First-principles data

Au5Sb in #155, As atom occupying a Sb lattice site, 1 in 4 by PBE+D3(BJ) (remark: doubtful) → average DOS within approximately ±0.4 eV of the Fermi level 0.313 states/eV per atom
TiN (titanium nitride) by DFT (LDA) → average DOS within approximately ±0.4 eV of the Fermi level 0.381 states/eV per atom, GH 204.6 GPa, polycrystalline Young's modulus (Hill) 507.4 GPa, elastic tensor component C11 666.5 GPa, elastic tensor component C12 154.9 GPa, elastic tensor component C44 176.1 GPa [expt.: shear modulus = 176.2 GPa, Young's modulus = 440 GPa, C11 = 631 GPa (cubic), C12 = 165 GPa (cubic), C44 = 163 GPa (cubic)]
fluorite-type In2Pt by DFT-PBEsol → average DOS within approximately ±0.4 eV of the Fermi level 0.416 states/eV per atom
ordered Hf0.6Zr0.4C in #166 by DFT-PBE → average DOS within approximately ±0.4 eV of the Fermi level 0.155 states/eV per atom, GH 176.2 GPa, polycrystalline Young's modulus (Hill) 422.2 GPa, elastic tensor component C11 464.0 GPa, elastic tensor component C12 112.4 GPa, elastic tensor component C13 123.0 GPa